Simulation summary

Q: What does r2SCAN ΔSCF on r2SCAN+rVV10 geometries give for an N atom (in C2H7N, which has no bond to the surface; bonded to H and 2 C) of reacted Sn(NMe2)4 (split into C6H20N3Sn (with H2 from the slab, with no bond to the surface) and C2H7N (with H from the slab, with no bond to the surface)) on fully oxygen-covered TiN(111), with the O adatoms extending the N sublattice and a third of them carrying H (coverage 1.08 per nm²) (remark: not checked against measurements; an idealized termination; other products may be lower; the hole is probably overscreened in this small cell)?
A: The ΔBE(N 1s) relative to N bound to 2 C and Sn in TDMASn vapor after adding the pre-adsorption work function φ is -0.29 eV and the final-state (screening) part of the N 1s shift (relative to N bonded to 2 C and Sn in gaseous Sn(NMe2)4, after adding the adsorbate-free surface's work function) is -0.51 eV.